DFT results

transition-state theory on r2SCAN+rVV10 run on TiN(100) (clean surface), reaction [C4H3S]* + MoO2Cl2 → Cl* + [C4H3S]MoO2Cl* at a full inhibitor layer of thiophene (bound by thiophene → C4H3S* + ½ H2; 3.9 per nm²), 1.78 nm² supercell, gas pressure 10 Pa (remark: not checked against measurements; its electronic state is in doubt; with estimated vibrations) finished: log10 of the forward rate per site in s⁻¹, ignoring the reverse reaction (400 °C) = 4.2
transition-state theory on optB88-vdW//r2SCAN+rVV10 run on amorphous Al2O3 with 7.2 OH per nm², reaction PCl3 → PCl2(HO)* + Cl* (in which its P-Cl bond parts, with what it took from the surface in brackets), 1.11 nm² cell, gas at 10 Pa (remark: r2SCAN+rVV10 missed its lab check on sticking probabilities; includes a surface proton's move; no saddle was found; one patch of a glass that a learned potential made; the slab has a lower form) finished: log10 of the forward rate per site in s⁻¹, ignoring the reverse reaction (250 °C) = 4.3
transition-state theory on r2SCAN+rVV10 run on non-crystalline SiO₂ with 4.1 surface OH groups per square nanometer, reaction O-H* + Mo(C6H6)2 → O-Mo(C6H6)(C6H6·H)*, 1.45 nm² supercell, gas pressure 10 Pa (remark: this method missed its lab check on sticking probabilities; a lower path may exist; a structure isn't fully relaxed; one patch of a glass that a learned potential made; the slab has a lower form) finished: log10 of the forward rate per site in s⁻¹, ignoring the reverse reaction (250 °C) = -0.2
transition-state theory on optB88-vdW//r2SCAN+rVV10 run on bare Mo(110), reaction MoO2Cl2 → MoO2Cl* + Cl* at a full inhibitor layer of C6H6 (bound by C6H6 → C6H5* + ½ H2; 2.6 per nm²), less one molecule per cell,, 1.54 nm² cell, gas at 10 Pa (remark: not checked against measurements; with estimated vibrations) finished: log10 of the forward rate per site in s⁻¹, ignoring the reverse reaction (400 °C) = 4.2